## BC2N in P2221
rSCAN results
computed minimum direct energy gap: 2.472 eV

## HfSnO₄ in P2₁/m, no. 11
DFT-PBE results
computed minimum direct energy gap: 2.492 eV